PBEsol on HSE06 geometries run on alpha-aluminum(III) oxide in R-3c, No. 167, fluorine at the oxygen position next to zinc at the aluminum position, charge state -1, total spin 1/2, approximate point group C1 (remark: this charge is never the stable one) finished: net spin on all the Al atoms = 0.27 electrons, net spin on all the F atoms = 0.14 electrons, net spin on all the O atoms = 0.39 electrons, net spin on all the Zn atoms = 0.20 electrons
HSE run on 2H-aluminium nitride, scandium at the aluminum position next to silicon at the aluminum position, charge state 0, total spin 1/2, approximate point group C1 finished: net spin on all the Al atoms = 0.35 electrons, net spin on all the N atoms = 0.27 electrons, net spin on all the Sc atoms = 0.36 electrons, net spin on all the Si atoms = 0.01 electrons